Simulation summary

r2SCAN+rVV10 run on ordered Hg0.5Cd0.5S (R3m) (remark: without LO-TO splitting) finished: maximum zone-center phonon frequency (no LO-TO splitting) = 296 1/cm
HSE06 + spin-orbit coupling run on diamond-cubic Ge (Fd-3m), holes finished: maximum S²σ/τ at 300 K for abs(S) ≥ 100 μV/K = 6.9 ×10¹⁰ W/(m K² s), maximum S²σ/τ at 600 K for abs(S) ≥ 100 μV/K = 24 ×10¹⁰ W/(m K² s), maximum S²σ/τ at 900 K for abs(S) ≥ 100 μV/K = 53 ×10¹⁰ W/(m K² s)
r²SCAN run on MoNTa (P4/nmm), temperature: 600 K finished: cubic-to-harmonic force ratio in percent at classical thermal displacements = 15, percent 4-phonon contribution to τ⁻¹ of heat-carrying phonons = 15, tunnelling contribution as a percentage of thermal conductivity = 1
r2SCAN+rVV10 run on As2Pd3S8 (P-3m1), temperature: 600 K finished: κL along a = 1.1 W/(m·K), lattice thermal conductivity κl in the b direction = 1.1 W/(m·K), κph ∥ c = 1.1 W/(m·K)